GeO$_2$ doped to 10^15 cm⁻³ with gallium, grown at 800 °C in 10^−0.3 bar of hydrogen with the anion chemical potential a fraction 1 of the way from the anion-poor to the anion-rich limit, and subsequently annealed at 430 °C
functional: HSE (33% exact exchange) with charged-cell correction
remark: hydrogen from H2 or its compound with the anion, whichever gives it the lower chemical potential
acceptor level above the valence band maximum: 0.682 eV